Computed values

crystal & symmetry & system & method & result \\
\hline
Ba$_{3}$Al$_{3}$Ge$_{2}$Si & P$\bar{6}$2m & spin-orbit: if heavy & DFT (r2SCAN) & ω$_{log}$ (r2SCAN, with any SOC correction) 7.8 meV; clean-limit London penetration depth (r2SCAN, with any spin-orbit correction) 93 nm; ξ$_{clean}$ (r²SCAN, incl. spin-orbit coupling correction, if any) 28 nm; relative spread of the superconducting gap over the Fermi surface (r2SCAN, with any SOC correction) 23 %; λ × mean-squared phonon energy from r2SCAN (SOC correction included, if any) 169 meV² \\
LiRu$_{2}$Si & Fm$\bar{3}$m & spin-orbit: if heavy & DFT (r2SCAN) & ω$_{log}$ (r2SCAN, with any SOC correction) 15.5 meV; clean-limit London penetration depth (r2SCAN, with any spin-orbit correction) 30 nm; ξ$_{clean}$ (r²SCAN, incl. spin-orbit coupling correction, if any) 80 nm; relative spread of the superconducting gap over the Fermi surface (r2SCAN, with any SOC correction) 46 %; λ × mean-squared phonon energy from r2SCAN (SOC correction included, if any) 299 meV² \\
V6RhGa & Pm-3 & spin-orbit: if heavy & DFT (r2SCAN) & ω$_{log}$ (r2SCAN, with any SOC correction) 23.7 meV; clean-limit London penetration depth (r2SCAN, with any spin-orbit correction) 90 nm; intrinsic coherence length ξ$_{0}$ 22 nm; relative spread of the superconducting gap over the Fermi surface (r2SCAN, with any SOC correction) 48 %; λ × mean-squared phonon energy from r2SCAN (SOC correction included, if any) 468 meV² \\
ScNb$_{5}$C$_{6}$ & C2/m & spin-orbit: if heavy & DFT (r2SCAN) & ω$_{log}$ (r2SCAN, with any SOC correction) 30.0 meV; clean-limit London penetration depth (r2SCAN, with any spin-orbit correction) 49 nm; ξ$_{clean}$ (r²SCAN, incl. spin-orbit coupling correction, if any) 66 nm; relative spread of the superconducting gap over the Fermi surface (r2SCAN, with any SOC correction) 23 %; λ × mean-squared phonon energy from r2SCAN (SOC correction included, if any) 1265 meV² \\
Y$_{6}$Al$_{2}$C & Fm$\bar{3}$m & spin-orbit: if heavy & DFT (r2SCAN) & ω$_{log}$ (r2SCAN, with any SOC correction) 15.0 meV; clean-limit London penetration depth (r2SCAN, with any spin-orbit correction) 97 nm; ξ$_{clean}$ (r²SCAN, incl. spin-orbit coupling correction, if any) 454 nm; λ × mean-squared phonon energy from r2SCAN (SOC correction included, if any) 148 meV² \\
ZrNb$_{3}$N$_{3}$ & Pm$\bar{3}$m & spin-orbit: if heavy & DFT (r2SCAN) & ω$_{log}$ (r2SCAN, with any SOC correction) 23.0 meV; clean-limit London penetration depth (r2SCAN, with any spin-orbit correction) 44 nm; ξ$_{clean}$ (r²SCAN, incl. spin-orbit coupling correction, if any) 48 nm; relative spread of the superconducting gap over the Fermi surface (r2SCAN, with any SOC correction) 44 %; λ × mean-squared phonon energy from r2SCAN (SOC correction included, if any) 855 meV² \\
YSc$_{2}$Rh$_{4}$Al & P4/mmm & spin-orbit: if heavy & DFT (r2SCAN) & ω$_{log}$ (r2SCAN, with any SOC correction) 16.8 meV; λ$_{ep}$⟨(ħω)²⟩ 48 meV² \\
Sc$_{3}$BN & R$\bar{3}$m & spin-orbit: if heavy & DFT (r2SCAN) & ω$_{log}$ (r2SCAN, with any SOC correction) 36.3 meV; clean-limit London penetration depth (r2SCAN, with any spin-orbit correction) 67 nm; ξ$_{clean}$ (r²SCAN, incl. spin-orbit coupling correction, if any) 1248 nm; λ × mean-squared phonon energy from r2SCAN (SOC correction included, if any) 679 meV² \\
LiNb$_{2}$Pd & P4/nmm & spin-orbit: if heavy & DFT (r2SCAN) & ω$_{log}$ (r2SCAN, with any SOC correction) 15.6 meV; clean-limit London penetration depth (r2SCAN, with any spin-orbit correction) 58 nm; ξ$_{clean}$ (r²SCAN, incl. spin-orbit coupling correction, if any) 76 nm; relative spread of the superconducting gap over the Fermi surface (r2SCAN, with any SOC correction) 64 %; λ × mean-squared phonon energy from r2SCAN (SOC correction included, if any) 263 meV²; superconducting thermodynamic critical field B$_{c}$ at T = 0 K 58 mT \\
Sc$_{2}$NbMo$_{2}$C$_{4}$H & R3m & spin-orbit: if heavy & DFT (r2SCAN) & ω$_{log}$ (r2SCAN, with any SOC correction) 28.5 meV; clean-limit London penetration depth (r2SCAN, with any spin-orbit correction) 83 nm; ξ$_{clean}$ (r²SCAN, incl. spin-orbit coupling correction, if any) 31 nm; relative spread of the superconducting gap over the Fermi surface (r2SCAN, with any SOC correction) 43 %; λ × mean-squared phonon energy from r2SCAN (SOC correction included, if any) 1490 meV² \\
PdH & R3m & spin-orbit: if heavy & DFT (r2SCAN) & ω$_{log}$ (r2SCAN, with any SOC correction) 19.9 meV; clean-limit London penetration depth (r2SCAN, with any spin-orbit correction) 35 nm; ξ$_{clean}$ (r²SCAN, incl. spin-orbit coupling correction, if any) 437 nm; relative spread of the superconducting gap over the Fermi surface (r2SCAN, with any SOC correction) 89 %; λ × mean-squared phonon energy from r2SCAN (SOC correction included, if any) 1798 meV² \\
LiCoB$_{4}$ & Cmmm & spin-orbit: if heavy & DFT (r2SCAN) & ω$_{log}$ (r2SCAN, with any SOC correction) 41.1 meV; clean-limit London penetration depth (r2SCAN, with any spin-orbit correction) 61 nm; ξ$_{clean}$ (r²SCAN, incl. spin-orbit coupling correction, if any) 324 nm; relative spread of the superconducting gap over the Fermi surface (r2SCAN, with any SOC correction) 76 %; λ × mean-squared phonon energy from r2SCAN (SOC correction included, if any) 1322 meV² \\
Sc$_{5}$O$_{4}$N & I4/m & spin-orbit: if heavy & DFT (r2SCAN) & ω$_{log}$ (r2SCAN, with any SOC correction) 34.5 meV; clean-limit London penetration depth (r2SCAN, with any spin-orbit correction) 40 nm; ξ$_{clean}$ (r²SCAN, incl. spin-orbit coupling correction, if any) 90 nm; relative spread of the superconducting gap over the Fermi surface (r2SCAN, with any SOC correction) 42 %; λ × mean-squared phonon energy from r2SCAN (SOC correction included, if any) 894 meV²; superconducting thermodynamic critical field B$_{c}$ at T = 0 K 70 mT \\
La$_{3}$YSi$_{8}$ & P$\bar{4}$m2 & spin-orbit: if heavy & DFT (r2SCAN) & ω$_{log}$ (r2SCAN, with any SOC correction) 18.9 meV; clean-limit London penetration depth (r2SCAN, with any spin-orbit correction) 50 nm; ξ$_{clean}$ (r²SCAN, incl. spin-orbit coupling correction, if any) 227 nm; relative spread of the superconducting gap over the Fermi surface (r2SCAN, with any SOC correction) 18 %; λ × mean-squared phonon energy from r2SCAN (SOC correction included, if any) 381 meV² \\
LiBa3Zn2Si3 & P-62m & spin-orbit: if heavy & DFT (r2SCAN) & ω$_{log}$ (r2SCAN, with any SOC correction) 16.8 meV; clean-limit London penetration depth (r2SCAN, with any spin-orbit correction) 92 nm; ξ$_{clean}$ (r²SCAN, incl. spin-orbit coupling correction, if any) 4695 nm; λ × mean-squared phonon energy from r2SCAN (SOC correction included, if any) 205 meV² \\
Ti$_{4}$MoC$_{5}$ & I4/m & spin-orbit: if heavy & DFT (r2SCAN) & ω$_{log}$ (r2SCAN, with any SOC correction) 26.5 meV; clean-limit London penetration depth (r2SCAN, with any spin-orbit correction) 58 nm; ξ$_{clean}$ (r²SCAN, incl. spin-orbit coupling correction, if any) 73 nm; relative spread of the superconducting gap over the Fermi surface (r2SCAN, with any SOC correction) 59 %; λ × mean-squared phonon energy from r2SCAN (SOC correction included, if any) 1212 meV² \\
PdGa$_{2}$ & Fm$\bar{3}$m & spin-orbit: if heavy & DFT (r2SCAN) & ω$_{log}$ (r2SCAN, with any SOC correction) 7.9 meV; clean-limit London penetration depth (r2SCAN, with any spin-orbit correction) 31 nm; ξ$_{clean}$ (r²SCAN, incl. spin-orbit coupling correction, if any) 251 nm; relative spread of the superconducting gap over the Fermi surface (r2SCAN, with any SOC correction) 21 %; λ × mean-squared phonon energy from r2SCAN (SOC correction included, if any) 115 meV² \\
TcRuSi & I4mm & spin-orbit: if heavy & DFT (r2SCAN) & ω$_{log}$ (r2SCAN, with any SOC correction) 20.9 meV; clean-limit London penetration depth (r2SCAN, with any spin-orbit correction) 41 nm; ξ$_{clean}$ (r²SCAN, incl. spin-orbit coupling correction, if any) 64 nm; relative spread of the superconducting gap over the Fermi surface (r2SCAN, with any SOC correction) 55 %; λ × mean-squared phonon energy from r2SCAN (SOC correction included, if any) 391 meV² \\
Sc$_{2}$ZrBC$_{3}$ & P4/mmm & spin-orbit: if heavy & DFT (r2SCAN) & ω$_{log}$ (r2SCAN, with any SOC correction) 41.0 meV; λ × mean-squared phonon energy from r2SCAN (SOC correction included, if any) 832 meV² \\
Al3B4 & R-3m & spin-orbit: if heavy & DFT (r2SCAN) & ω$_{log}$ (r2SCAN, with any SOC correction) 37.3 meV; clean-limit London penetration depth (r2SCAN, with any spin-orbit correction) 28 nm; ξ$_{clean}$ (r²SCAN, incl. spin-orbit coupling correction, if any) 501 nm; relative spread of the superconducting gap over the Fermi surface (r2SCAN, with any SOC correction) 95 %; λ × mean-squared phonon energy from r2SCAN (SOC correction included, if any) 1206 meV² \\
Sr$_{2}$Rh$_{5}$B$_{4}$ & Fmmm & spin-orbit: if heavy & DFT (r2SCAN) & ω$_{log}$ (r2SCAN, with any SOC correction) 28.7 meV; clean-limit London penetration depth (r2SCAN, with any spin-orbit correction) 76 nm; ξ$_{clean}$ (r²SCAN, incl. spin-orbit coupling correction, if any) 50 nm; relative spread of the superconducting gap over the Fermi surface (r2SCAN, with any SOC correction) 101 %; λ × mean-squared phonon energy from r2SCAN (SOC correction included, if any) 971 meV² \\
MgSc$_{5}$S$_{6}$ & P$\bar{3}$m1 & spin-orbit: if heavy & DFT (r2SCAN) & ω$_{log}$ (r2SCAN, with any SOC correction) 17.6 meV; clean-limit London penetration depth (r2SCAN, with any spin-orbit correction) 60 nm; ξ$_{clean}$ (r²SCAN, incl. spin-orbit coupling correction, if any) 71 nm; relative spread of the superconducting gap over the Fermi surface (r2SCAN, with any SOC correction) 47 %; λ × mean-squared phonon energy from r2SCAN (SOC correction included, if any) 309 meV² \\
Ti$_{4}$Nb$_{2}$GaAlH$_{2}$ & C2 & spin-orbit: if heavy & DFT (r2SCAN) & ω$_{log}$ (r2SCAN, with any SOC correction) 21.0 meV; clean-limit London penetration depth (r2SCAN, with any spin-orbit correction) 91 nm; ξ$_{clean}$ (r²SCAN, incl. spin-orbit coupling correction, if any) 96 nm; relative spread of the superconducting gap over the Fermi surface (r2SCAN, with any SOC correction) 31 %; λ × mean-squared phonon energy from r2SCAN (SOC correction included, if any) 511 meV² \\
LaCoBN & P4/nmm & spin-orbit: if heavy & DFT (r2SCAN) & ω$_{log}$ (r2SCAN, with any SOC correction) 23.2 meV; λ × mean-squared phonon energy from r2SCAN (SOC correction included, if any) 363 meV² \\